1. Ni₃InSn₂ (space group P6/mmm, #191): PBEsol elastic constant C33 246.7 GPa, elastic constant C44 57.13 GPa, νH 0.300, longitudinal sound velocity vl (polycrystalline) 4.854 km/s, aggregate shear-wave velocity VS 2.596 km/s, elastic-constant Debye temperature TD 337.1 K
2. magnesium hexafluorotitanate (space group R-3, #148): r²SCAN elastic constant C33 85.49 GPa, elastic constant C44 40.55 GPa, νH -0.076, longitudinal sound velocity vl (polycrystalline) 4.461 km/s, aggregate shear-wave velocity VS 3.264 km/s, elastic-constant Debye temperature TD 443.3 K
3. hexagonal La2O3 (space group P-3m1): PBEsol elastic constant C33 133.2 GPa, elastic constant C44 64.19 GPa, νH 0.342, longitudinal sound velocity vl (polycrystalline) 5.178 km/s, aggregate shear-wave velocity VS 2.538 km/s, elastic-constant Debye temperature TD 337.0 K; vs observed: Debye temperature = 433 K
4. Sr₂TeCl₂ (space group P-3m1, #164): rev-vdW-DF2 elastic constant C33 49.52 GPa, elastic constant C44 25.50 GPa, νH 0.296, longitudinal sound velocity vl (polycrystalline) 3.876 km/s, aggregate shear-wave velocity VS 2.084 km/s, elastic-constant Debye temperature TD 219.1 K
5. Sn₂SiSSe₅ (space group P3m1, #156): rVV10 elastic constant C33 33.66 GPa, elastic constant C44 9.39 GPa, νH 0.293
6. CuAl₃P₂Te₂ (space group P-4m2, #115): r²SCAN elastic constant C33 102.0 GPa, elastic constant C44 45.09 GPa, νH 0.284, longitudinal sound velocity vl (polycrystalline) 5.457 km/s, aggregate shear-wave velocity VS 2.995 km/s, elastic-constant Debye temperature TD 345.9 K
7. TiPdGe (space group P-6m2, #187): r²SCAN elastic constant C33 221.8 GPa, elastic constant C44 57.07 GPa, νH 0.328, longitudinal sound velocity vl (polycrystalline) 5.450 km/s, aggregate shear-wave velocity VS 2.757 km/s, elastic-constant Debye temperature TD 370.3 K
8. Fr₂HfH₆ (space group P-3m1, #164): PBEsol elastic constant C33 17.46 GPa, elastic constant C44 11.09 GPa, νH 0.235, longitudinal sound velocity vl (polycrystalline) 2.128 km/s, aggregate shear-wave velocity VS 1.252 km/s, elastic-constant Debye temperature TD 154.2 K
9. MgZn₂O₃ (space group P3m1, #156): PBEsol elastic constant C33 187.8 GPa, elastic constant C44 40.29 GPa, νH 0.358, longitudinal sound velocity vl (polycrystalline) 6.356 km/s, aggregate shear-wave velocity VS 2.986 km/s, elastic-constant Debye temperature TD 439.3 K
10. ZrIr₂Si₂ (space group I4/mmm, #139): r²SCAN elastic constant C33 410.1 GPa, elastic constant C44 90.10 GPa, νH 0.285, longitudinal sound velocity vl (polycrystalline) 5.784 km/s, aggregate shear-wave velocity VS 3.173 km/s, elastic-constant Debye temperature TD 422.2 K
11. zinc hexafluorozirconate (space group P-31c, #163), at the lattice parameters of ZnTiF₆: PBEsol elastic constant C33 103.2 GPa, elastic constant C44 45.11 GPa, νH 0.271, longitudinal sound velocity vl (polycrystalline) 4.347 km/s, aggregate shear-wave velocity VS 2.437 km/s, elastic-constant Debye temperature TD 347.3 K
12. Si (space group P43212): r²SCAN elastic constant C33 131.2 GPa, elastic constant C44 72.40 GPa, νH 0.177, HV (empirical estimate) 10.47 GPa, longitudinal sound velocity vl (polycrystalline) 8.336 km/s, aggregate shear-wave velocity VS 5.220 km/s; vs observed: Si (Fd-3m): Poisson's ratio = 0.27 (298 K), longitudinal speed of sound = 8430 m/s, or 8.43 km/s, transverse speed of sound = 5.84 km/s; Si (cubic, Fd-3m): Knoop hardness = 1150 kgf/mm² (298 K)
13. Rh₅Mn (space group P4/mmm, #123): PBEsol elastic constant C33 452.8 GPa, elastic constant C44 209.9 GPa, max. Γ phonon freq. (computed cell) 277.7 cm-1, largest on-site spin moment 1.094 μB, νH 0.237, longitudinal sound velocity vl (polycrystalline) 6.474 km/s
14. Y5NiSe4 (space group I4/m): r²SCAN elastic constant C33 176.5 GPa, elastic constant C44 34.66 GPa, νH 0.271, longitudinal sound velocity vl (polycrystalline) 4.675 km/s, aggregate shear-wave velocity VS 2.620 km/s, elastic-constant Debye temperature TD 301.5 K
15. CsAuC₂ (space group P4₂/mmc, #131): BLYP+D3(BJ) elastic constant C33 18.30 GPa, elastic constant C44 1.20 GPa, νH 0.318
16. Sn4C2TeSe (space group P-6m2): r²SCAN elastic constant C33 136.4 GPa, elastic constant C44 43.46 GPa, νH 0.318, longitudinal sound velocity vl (polycrystalline) 4.194 km/s, aggregate shear-wave velocity VS 2.165 km/s, elastic-constant Debye temperature TD 264.6 K
17. α-YSF (space group P4/nmm): HSE06 elastic constant C33 179.3 GPa, elastic constant C44 55.43 GPa, νH 0.276, longitudinal sound velocity vl (polycrystalline) 6.311 km/s, aggregate shear-wave velocity VS 3.510 km/s, elastic-constant Debye temperature TD 460.4 K
18. Ti₄Si₂CN (space group P-3m1, #164): PBEsol elastic constant C33 351.4 GPa, elastic constant C44 161.9 GPa, νH 0.227, longitudinal sound velocity vl (polycrystalline) 8.736 km/s, aggregate shear-wave velocity VS 5.195 km/s, elastic-constant Debye temperature TD 741.8 K
19. Nb₅Ni₂ (space group I4/mmm, #139), at the lattice parameters of Nb₅Pd₂: r²SCAN elastic constant C33 207.5 GPa, elastic constant C44 26.74 GPa, νH 0.384, longitudinal sound velocity vl (polycrystalline) 4.776 km/s, aggregate shear-wave velocity VS 2.072 km/s, elastic-constant Debye temperature TD 270.3 K
20. MoPd₄ (space group R-3m, #166): PBEsol elastic constant C33 388.4 GPa, elastic constant C44 67.97 GPa, νH 0.367, longitudinal sound velocity vl (polycrystalline) 5.068 km/s, aggregate shear-wave velocity VS 2.322 km/s, elastic-constant Debye temperature TD 318.5 K
21. Ni₃In₂ (space group P-3m1, #164): PBEsol elastic constant C33 196.1 GPa, elastic constant C44 47.72 GPa, νH 0.418, longitudinal sound velocity vl (polycrystalline) 4.231 km/s, aggregate shear-wave velocity VS 1.586 km/s, elastic-constant Debye temperature TD 216.1 K
22. Rb₃K₂LiSb₂ (space group R-3m, #166): r²SCAN elastic constant C33 32.78 GPa, elastic constant C44 2.55 GPa, νH 0.301, longitudinal sound velocity vl (polycrystalline) 2.634 km/s, aggregate shear-wave velocity VS 1.405 km/s, elastic-constant Debye temperature TD 136.9 K
23. Nb₂MoCrN₄ (space group P-6m2, #187): PBEsol elastic constant C33 797.1 GPa, elastic constant C44 227.0 GPa, νH 0.235, longitudinal sound velocity vl (polycrystalline) 8.807 km/s, aggregate shear-wave velocity VS 5.180 km/s, elastic-constant Debye temperature TD 801.1 K
24. W₃Ir₂Ni (space group P4/mmm, #123): HSE06 elastic constant C33 526.8 GPa, elastic constant C44 215.1 GPa, νH 0.274, longitudinal sound velocity vl (polycrystalline) 5.459 km/s, aggregate shear-wave velocity VS 3.046 km/s, elastic-constant Debye temperature TD 417.0 K